First-principles data

GAM run on triclinic HfTi2VSi8 (hafnium titanium vanadium silicide) (space group P1, #1), neutral antisite vanadium on the silicon sublattice (next to 2 Hf, 2 Si, 2 Ti and 2 V), 36-atom cell, from the pure elements (remark: doubtful: it includes the strain energy of another functional's geometry) finished: formation energy = 1.41 eV
r2SCAN run on monoclinic Sc5CO5 (space group C2/m, #12), (1 0 0) facet, 4.7 Å film finished: surface energy σ = 2.74 J m-2
PBEsol run on Sc3CAs (space group Cmcm), (100) surface, 3.5 Å film finished: electron work function = 2.90 eV
r2SCAN+rVV10 run on Sc3Ni3Li2ZnAl3 (space group Imm2) finished: average DOS within approximately ±0.4 eV of the Fermi level = 0.563 states/eV per atom, alloy formation enthalpy from the F-43m parent compounds ScNiZnAl and ScNiLiAl = -9.161 meV per atom
LDA run on Sr2CoPtO6 (strontium cobalt platinum oxide), slab model of the (100) surface, about 8 Å thick, with Se for the outermost O finished: magnetic moment per atom = 0.35 μ_B/atom
PBEsol run on rhombohedral In5Ga2P7 (indium gallium phosphide) (space group R3m, #160), ruthenium dopant on a gallium site (site 2 of 2), 1 in 6 (remark: doubtful: it relaxed to a cell whose proportions differ from the given one's by over 8%) finished: net spin magnetisation per cell = 1 μ_B, largest atomic spin magnetic moment = 0.360 μ_B
LDA run on stannite-type Cu2ZnGeS4 finished: calculated largest gap near E_F = 0.524 eV, calculated energy of the lowest unoccupied state relative to the highest occupied state = 0.524 eV; vs lab value: band gap 2.25 eV (stannite, 300 K, direct)
HSE06 run on Ge4C, slab model of the (11-20) surface, about 7 Å thick ({110} on the underlying cubic axes), with Sn for the outermost Ge finished: electron work function = 4.41 eV
r2SCAN+D3(BJ) run on monoclinic Sb2AsS2 (space group C2/m, #12), niobium dopant on an antimony site (3-fold site), 1 in 12 finished: substitutional energy = 0.78 eV
MS-PBEl run on trigonal Hf5Zr3C8 (hafnium zirconium carbide) (space group P3m1, #156), neutral zirconium vacancy (site 2 of 3), 48-atom cell finished: average DOS within approximately ±0.4 eV of the Fermi level = 0.242 states/eV per atom
r2SCAN+SOC run on tetragonal Ta-W compound Ta3W4 (space group I4/mmm, #139), neutral tantalum vacancy (8-fold site), 35-atom cell, Ta-rich (remark: doubtful: it includes the strain energy of another functional's geometry) finished: formation energy = 5.17 eV
MACE-MPA-0 (machine-learned potential) run on monoclinic MnAgIn2SeS3 (space group Cm, #8) finished: compression modulus = 44 GPa